Simulation summary

clean α-Al$_{2}$O$_{3}$(0001), surface Al atom (bonded to 3 O, and to C and Zn of the adsorbate; 0.3 Å above the adsorbate-free surface's top heavy atom) beside intact adsorbed ZnEt2, adsorption density 0.73 nm⁻²
functional: r²SCAN on r²SCAN+rVV10 geometries
remark: at best metastable, as a reacted form is lower
Bader charge of Al (ground state): 2.46 e
Bader charge of Al (with the core hole, counting its charge): 2.85 e